* AgBi<sub>4</sub>Te<sub>7</sub> (space group P-3m1): r²SCAN+rVV10 computed bandgap 0.0 eV
* Ba<sub>2</sub>Al<sub>7</sub>Si (space group P-4m2): r²SCAN compression modulus 55 GPa
* LaAu3Si2 (space group Cmcm): r²SCAN+rVV10 crystallographic density D<sub>x</sub> 11.42 g cm⁻³, signed distance to the hull of all other phases (positive above) 0 meV/atom, energy of cohesion 4.82 eV per atom, DOS(E<sub>F</sub>) 0.33 per eV per atom
* Hf4AlC2N (space group P63mc): r²SCAN net magnetic moment μ 0.0 μB per atom